DFT results

r²SCAN+U run on CaYNiO₄ (calcium yttrium nickel oxide) in I4mm, No. 107 finished: V/N = 11.5 Å³ per atom